PBEsol ΔSCF on r2SCAN+rVV10 geometries run on OH-terminated amorphous Al2O3 (7.2 OH nm⁻²), surface Al atom (bonded to 4 O, and to O of the adsorbate; 1.8 Å below the adsorbate-free surface's top heavy atom) beside intact adsorbed BuPO3H2, coverage 0.45 × 10¹⁴ cm⁻² (remark: its lab check passed, but had no case like this; one small patch, and a learned potential made the glass; the surface is metastable, as it has a lower form) finished: Al 2p3/2 CLS relative to the substrate component = 0.63 eV